[transition-state theory on r2SCAN+rVV10] native oxide of tungsten, modeled as amorphous WO3 with 4.1 OH per nm², MoOF4 adsorbed, in-plane cell area 1.46 nm², pressure of the gas 10 Pa (remark: not checked against measurements; one patch of a glass that a learned potential made): log10 of the equilibrium site occupancy (fraction of sites) by the intact molecule at 250 °C, neglecting reactions = -4.0
[transition-state theory on r2SCAN+rVV10] native cobalt oxide, modelled as wurtzite CoO(0001) with 5.7 bridging OH/nm², H2 adsorbed on a full inhibitor layer of acetic acid (bound by AcOH + OH* → C2H3O2* + H2O; 5.7 per nm²), in-plane cell area 1.40 nm², pressure of the gas 10 Pa (remark: this method missed its lab check on layers' densities and losses): log10 of the equilibrium site occupancy (fraction of sites) by the intact molecule at 250 °C, neglecting reactions = -8.5
[transition-state theory on ωB97M-V//r2SCAN+rVV10] amorphous HfO2 surface bearing 6.7 OH groups per nm², tetrakis(tert-butoxo)hafnium adsorbed on a full inhibitor layer of trimethoxy(propyl)silane (bound by Si(nPr)(OMe)3 + H* → SiC5H13O2* + CH4O; 2.5 per nm²), less one molecule per cell,, in-plane cell area 1.19 nm², pressure of the gas 10 Pa (remark: not checked against measurements; crowded by its periodic images; one patch of a glass that a learned potential made; with estimated vibrations): log10 of the equilibrium site occupancy (fraction of sites) by the intact molecule at 250 °C, neglecting reactions = -5.5
[transition-state theory on r2SCAN+rVV10] bare Ru(0001), RuO4 adsorbed on a full inhibitor layer of methanesulfonic acid (bound by MeSO3H → CH3SO3* + ½ H2; 5.7 per nm²), less one molecule per cell,, 1.57 nm² cell, gas at 10 Pa (remark: not checked against measurements; with estimated vibrations): log10 of the equilibrium site occupancy (fraction of sites) by the intact molecule at 250 °C, neglecting reactions = 0.0
[transition-state theory on r2SCAN+rVV10] amorphous Al2O3 with 7.2 OH per nm², ethanol adsorbed, 1.11 nm² cell, gas at 10 Pa (remark: not checked against measurements; one patch of a glass that a learned potential made; the slab has a lower form): log10 of the equilibrium site occupancy (fraction of sites) by the intact molecule at 250 °C, neglecting reactions = -2.6
[transition-state theory on rev-vdW-DF2//r2SCAN+rVV10] clean W(110), (cyclopentadienyl)tris(dimethylamido)hafnium adsorbed on a full inhibitor layer of isopropanol (bound by iPrOH → C3H7O* + ½ H2; 4.0 per nm²), less one molecule per cell,, in-plane cell area 1.48 nm², pressure of the gas 10 Pa (remark: not checked against measurements; with estimated vibrations): log10 of the equilibrium site occupancy (fraction of sites) by the intact molecule at 250 °C, neglecting reactions = -10.1
[transition-state theory on rev-vdW-DF2//r2SCAN+rVV10] clean Mo(110), tetrakis(dimethylamido)titanium adsorbed, in-plane cell area 1.12 nm², pressure of the gas 10 Pa (remark: this method missed its lab check on desorption): log10 of the equilibrium site occupancy (fraction of sites) by the intact molecule at 250 °C, neglecting reactions = 0.0
[transition-state theory on ωB97M-V//r2SCAN+rVV10] hydroxylated monoclinic ZrO2(-111), with 4.5 bridging OH per nm², H2O adsorbed on a full inhibitor layer of bis(dimethylamino)dimethylsilane (bound by SiMe2(NMe2)2 + H* → SiC4H12N* + C2H7N; 2.3 per nm²), 1.33 nm² cell, gas at 10 Pa (remark: r2SCAN+rVV10 missed its lab check on layers' densities and losses): log10 of the equilibrium site occupancy (fraction of sites) by the intact molecule at 250 °C, neglecting reactions = -2.6
[transition-state theory on optB88-vdW//r2SCAN+rVV10] amorphous Si3N4 with surface densities of 4.3 NH2 and 4.3 NH per nm², bis(ethylcyclopentadienyl)ruthenium adsorbed on a full inhibitor layer of acetylacetone (enol) (bound by Hacac + NH2* → C5H7O2* + NH3; 3.4 per nm²), in-plane cell area 1.16 nm², pressure of the gas 10 Pa (remark: not checked against measurements; one patch of a glass that a learned potential made; the slab has a lower form; with estimated vibrations): log10 of the equilibrium site occupancy (fraction of sites) by the intact molecule at 250 °C, neglecting reactions = -6.0
[transition-state theory on rev-vdW-DF2//r2SCAN+rVV10] (111) face of TiN with a complete NH adlayer in the bulk-continuation nitrogen sites, (dimethylamino)trimethylsilane adsorbed, in-plane cell area 0.93 nm², pressure of the gas 10 Pa (remark: not checked against measurements): log10 of the equilibrium site occupancy (fraction of sites) by the intact molecule at 250 °C, neglecting reactions = -8.7
[transition-state theory on ωB97M-V//r2SCAN+rVV10] amorphous SiO2 surface bearing 4.1 OH groups per nm², bis(ethylcyclopentadienyl)ruthenium adsorbed on a full inhibitor layer of CF3COOH (bound by CF3COOH + OH* → C2O2F3* + H2O; 3.4 per nm²), in-plane cell area 1.45 nm², pressure of the gas 10 Pa (remark: not checked against measurements; crowded by its periodic images; one patch of a glass that a learned potential made; the slab has a lower form; with estimated vibrations): log10 of the equilibrium site occupancy (fraction of sites) by the intact molecule at 250 °C, neglecting reactions = -7.8
[transition-state theory on rev-vdW-DF2//r2SCAN+rVV10] native-oxide model for ruthenium consisting of a disordered RuO2 layer on Ru(0001) with 3.8 OH per square nanometre, tricarbonyl(trimethylenemethane)ruthenium adsorbed on a full inhibitor layer of acetic acid (bound by AcOH + OH* → C2H3O2* + H2O; 3.8 per nm²), less one molecule per cell,, in-plane cell area 1.57 nm², pressure of the gas 10 Pa (remark: not checked against measurements; its electronic state is in doubt; one patch of a glass that a learned potential made; the reference layer relaxed to a lower form; with estimated vibrations): log10 of the equilibrium site occupancy (fraction of sites) by the intact molecule at 250 °C, neglecting reactions = -8.6
[transition-state theory on r2SCAN+rVV10] amorphous TiO2 surface bearing 4.1 OH groups per nm², tetrakis(dimethylamido)hafnium adsorbed on a full inhibitor layer of bis(dimethylamino)dimethylsilane (bound by SiMe2(NMe2)2 + H* → SiC4H12N* + C2H7N; 2.0 per nm²), in-plane cell area 1.46 nm², pressure of the gas 10 Pa (remark: not checked against measurements; one patch of a glass that a learned potential made; with estimated vibrations): log10 of the equilibrium site occupancy (fraction of sites) by the intact molecule at 250 °C, neglecting reactions = -7.7
[transition-state theory on rev-vdW-DF2//r2SCAN+rVV10] clean Co(0001), butanal adsorbed, in-plane cell area 0.84 nm², pressure of the gas 10 Pa (remark: this method missed its lab check on desorption): log10 of the equilibrium site occupancy (fraction of sites) by the intact molecule at 250 °C, neglecting reactions = -4.5
[transition-state theory on rev-vdW-DF2//r2SCAN+rVV10] clean Cu(111), methoxo(methyl)bis(methylcyclopentadienyl)hafnium adsorbed, in-plane cell area 1.48 nm², pressure of the gas 10 Pa (remark: this method missed its lab check on desorption): log10 of the equilibrium site occupancy (fraction of sites) by the intact molecule at 250 °C, neglecting reactions = -6.2
[transition-state theory on ωB97M-V//r2SCAN+rVV10] Si(100)-2×1:Cl, with a single Cl on every dimer atom, B2H6 adsorbed, in-plane cell area 1.18 nm², pressure of the gas 10 Pa (remark: not checked against measurements): log10 of the equilibrium site occupancy (fraction of sites) by the intact molecule at 250 °C, neglecting reactions = -8.6
[transition-state theory on HSE06-D3(BJ)//r2SCAN+rVV10] AlN(0001) with its topmost Al atoms 75% NH2-capped and 25% NH3-capped, following MoOCl4 chemisorption via N-H* + MoOCl4 → N-MoOCl3* + HCl, H2 adsorbed, in-plane cell area 1.00 nm², pressure of the gas 10 Pa (remark: not checked against measurements; the polar slab has an unscreened field; the precursor's own reaction is doubtful; the reference surface relaxed to a lower form): log10 of the equilibrium site occupancy (fraction of sites) by the intact molecule at 250 °C, neglecting reactions = -7.3
[transition-state theory on optB88-vdW//r2SCAN+rVV10] amorphous Ta2O5 surface bearing 4.7 OH groups per nm², H2O adsorbed on a full inhibitor layer of butanethiol (bound by BuSH + OH* → C4H9S* + H2O; 3.1 per nm²), in-plane cell area 1.27 nm², pressure of the gas 10 Pa (remark: r2SCAN+rVV10 missed its lab check on layers' densities and losses; one patch of a glass that a learned potential made; the slab has a lower form): log10 of the equilibrium site occupancy (fraction of sites) by the intact molecule at 250 °C, neglecting reactions = -4.8
[transition-state theory on HSE06-D3(BJ)//r2SCAN+rVV10] GaN(0001) surface terminated by OH on three quarters of the top Ga and by H2O on the remaining quarter, butanethiol adsorbed, in-plane cell area 1.05 nm², pressure of the gas 10 Pa (remark: not checked against measurements; the polar slab has an unscreened field; the slab has a lower form): log10 of the equilibrium site occupancy (fraction of sites) by the intact molecule at 250 °C, neglecting reactions = -7.5
[transition-state theory on HSE06-D3(BJ)//r2SCAN+rVV10] Cu2O(100) with bridging OH at an areal density of 5.6/nm², standing in for copper's native oxide, tricarbonyl(trimethylenemethane)ruthenium adsorbed on a full inhibitor layer of acetylacetone (enol) (bound by Hacac + OH* → C5H7O2* + H2O; 2.8 per nm²), in-plane cell area 1.43 nm², pressure of the gas 10 Pa (remark: not checked against measurements; with estimated vibrations): log10 of the equilibrium site occupancy (fraction of sites) by the intact molecule at 250 °C, neglecting reactions = -10.2
[transition-state theory on optB88-vdW//r2SCAN+rVV10] amorphous MoO3 slab with a surface OH density of 4.1 per nm², modeling the native oxide on molybdenum, HfCl4 adsorbed on a full inhibitor layer of 3-hexyne (bound by hexyne + H* → C6H11*; 2.7 per nm²), in-plane cell area 1.46 nm², pressure of the gas 10 Pa (remark: not checked against measurements; one patch of a glass that a learned potential made; with estimated vibrations): log10 of the equilibrium site occupancy (fraction of sites) by the intact molecule at 250 °C, neglecting reactions = -3.7